Formula, Space group, Case, Functional, Remark, Result
gas-phase reaction Ni(PMe3)4 → Ni(PMe3)3 + PMe3, -, -, PBE0-D3(BJ), this method missed its lab check, "bond dissociation enthalpy, ΔH_298 148.7 kJ mol⁻¹; ΔS of reaction at T = 298 K and p = 1 bar 231 J/(mol K)"
theta-CuAl2, -, Mg_Al center, PBEsol, not checked against measurements, "defect relaxation volume 3.7 Å³; dE_f/dε for biaxial strain in the (001) plane, tension positive -47 meV/%; ∂E_form/∂ε for [100] uniaxial loading with free lateral relaxation, tensile strain positive -15 meV/%"
Al3Nb, "I4/mmm, #139", "Si_Nb center, D022 structure", RPBE + defect scattering theory, "not checked against measurements; only the initial slope, as a whole at.% may add far less; may not be converged with the cell's size", "average residual resistivity per at.% over crystal directions, dilute limit 535 μΩ cm per at.%"
an adlayer of atomic I on Al-terminated Al3Ta(110), -, 1.4 nm² cell, RPBE//rev-vdW-DF2, not checked against measurements; at best metastable in rev-vdW-DF2, mean energy of formation per adsorbate from I2(g) at 7.2 per nm² -0.83 eV
gas-phase dissociative ionization e⁻ + RuMeCl3 → RuCl3 + CH3⁺ + 2 e⁻, -, -, PBE0-D3(BJ)//ωB97X-D3(BJ), not checked against measurements; a ground state's spin is unsure, thermodynamic energy threshold E_thr at 0 K 11.98 eV
MoRhP, "Pnma, #62", "r2SCAN structure, axes b < a < c", r2SCAN+SOC + Boltzmann transport with a constant relaxation time, the same calculation in r2SCAN missed its lab check on Hall coefficients for a constant mean free path; the mean Hall coefficient's sign depends on the scattering that is assumed; so anisotropic that a polycrystal's value can lie far from the mean, "ordinary R_H at 295 K (H ∥ a, low-field limit, negative if electron-like) 14.7 ×10⁻¹⁰ m³/C; ordinary Hall coefficient for B ∥ b and ω_cτ ≪ 1 at 295 K (R_H < 0 for electrons) -11.7 ×10⁻¹⁰ m³/C; 295 K low-field ordinary Hall coefficient (B along c, electrons negative, holes positive) 6.68 ×10⁻¹⁰ m³/C; orientation-averaged normal Hall coefficient at 295 K (low field, negative for n-type conduction) 3.22 ×10⁻¹⁰ m³/C"
ZnTe, F-43m, Sn on Zn's site, HSE06, -, zero-phonon transition energy for electron capture by the q = +1 defect 1.30 eV; Franck–Condon shift for electron capture at charge +1 0.51 eV; luminescence peak if a centre of charge +1 captures an electron radiatively 0.78 eV; 300 K emission peak width (FWHM) for capture of a CBM electron by the +1 charge state 0.39 eV
clean Ge(001)-(2×1) with its surface layer replaced by As, -, "reaction 2 As (top layer) → As2(g) + a dimer vacancy (desorption of a group V dimer) at the two atoms of one dimer (bare As and bare As), 2.56 nm² cell", HSE06-D3(BJ)//r2SCAN+rVV10, not checked against measurements; for the first to leave a perfect terrace, E_rxn to fully separated products 5.69 eV
amorphous InGaZnO4 quenched at 3 K/ps, -, "Zn atom (bonded to 4 O; 3.72 Å from the defect) at an O vacancy (charge 0; the missing O was bonded to 2 Ga and 2 Zn; nearest metals Ga at 1.5 Å, Zn at 1.8 Å, Zn at 1.9 Å, Ga at 2.4 Å and Zn at 3.5 Å)", LAK on r2SCAN geometries, such values missed their lab check; a learned potential made the glass, ⁶⁷Zn NQCC (C_Q) 15.0 MHz
Cl-terminated Ge(111), -, "reaction GeH4(g) + Cl* → H* + GeH3Cl(g) (exchange with a surface group; the two bonds swap partners) at a surface Ge atom, 1.25 nm² cell", transition-state theory on RPBE//r2SCAN+rVV10, not checked against measurements, log10 of the rate in s⁻¹ per unoccupied site for gas-phase reactant at 1 Torr crossing the barrier at 300 °C -18.1; log10 of the rate in s⁻¹ per unoccupied site for gas-phase reactant at 1 Torr crossing the barrier at 400 °C -15.0; log10 of the rate in s⁻¹ per unoccupied site for gas-phase reactant at 1 Torr crossing the barrier at 500 °C -12.7
the gas-phase dissociation Ta(NtBu)Br2 → Ta(NtBu)Br + Br, -, -, r2SCAN-D4//ωB97X-D3(BJ), not checked against measurements; a ground state's spin is unsure, BDE at 0 K 4.79 eV
gaseous Ru(dmpd), -, "name: (2,4-dimethylpentadienyl)ruthenium", B2GP-PLYP-D3(BJ)//ωB97X-D3(BJ), not checked against measurements, ionisation energy (vertical) 5.64 eV; adiabatic ionization energy 5.45 eV; vertical electron affinity EA_v 0.38 eV; adiabatic EA 0.62 eV; vertical detachment energy of the anion 0.70 eV